Calculated properties

compound & symmetry & system & functional & result \\
\hline
monoclinic Mg$_3$SSe$_2$ & #9 & (010) face, 6.2-Å-thick slab & HSE06 & mean distance to the nearest neighbour 2.426 Å; distance between the film's outermost nuclei 4.509 Å; shortest distance between two atoms 2.363 Å \\
rhombohedral AgAu$_2$RhSc$_4$ & #166 & (10$\bar{1}$0) face, 5.4-Å-thick slab & r²SCAN & mean distance to the nearest neighbour 2.689 Å; distance between the film's outermost nuclei 4.207 Å; shortest distance between two atoms 2.503 Å \\
14H polytype of PbI$_2$ & - & 2D form, N = 3 layers & r2SCAN+rVV10 & mean distance to the nearest neighbour 3.237 Å; height between the outermost atoms 17.95 Å; mean spacing of the layers 7.089 Å \\
V8N & P42/mnm & (100) surface, 12.9 Å film & r²SCAN & mean distance to the nearest neighbour 2.200 Å; distance between the film's outermost nuclei 11.49 Å; shortest distance between two atoms 1.880 Å \\
orthorhombic PtIr$_5$Sc$_6$ & #65 & (010) face, 19.9-Å-thick slab & r²SCAN & mean distance to the nearest neighbour 2.753 Å; distance between the film's outermost nuclei 18.08 Å; shortest distance between two atoms 2.647 Å \\
tetragonal FeCr$_4$Nb$_5$ & #123 & (110) face, 4.3-Å-thick slab & r²SCAN & mean distance to the nearest neighbour 2.556 Å; distance between the film's outermost nuclei 2.386 Å; shortest distance between two atoms 2.517 Å \\
Cu$_2$ScMg & - & slab model of the (10$\bar{1}$0) surface, around 11 Å in thickness, indices relative to the ordered structure's axes, outermost Cu exchanged for Pd & PBEsol & mean distance to the nearest neighbour 2.550 Å; height between the outermost atoms 9.867 Å; distance from a replaced site to the nearest atom of the rest of the film 2.527 Å \\
trigonal PdCs$_2$TeO$_6$ & #164 & (11$\bar{2}$0) face, 6.4-Å-thick slab & HSE06 & mean distance to the nearest neighbour 2.144 Å; distance between the film's outermost nuclei 5.074 Å; shortest distance between two atoms 1.917 Å \\